Calculated properties

Formula & Method & Remark & Log10 of the forward rate constant in s⁻¹ (200 °C) & Log10 of the forward rate constant in s⁻¹ (300 °C) & Log10 of the forward rate constant in s⁻¹ (400 °C) & Log10 of the backward rate constant in s⁻¹ (300 °C, per site at unit coverages) \\
\hline
the reaction SiClF2* → SiF2* + Cl* on Si-terminated MnP-type RhSi(011) (axes b < a < c) & harmonic transition-state theory on optB88-vdW//rev-vdW-DF2 & the same calculation in rev-vdW-DF2 missed its lab check on barriers; no saddle was found on the path & 12.9 & 13.0 & 13.1 & 8.7 \\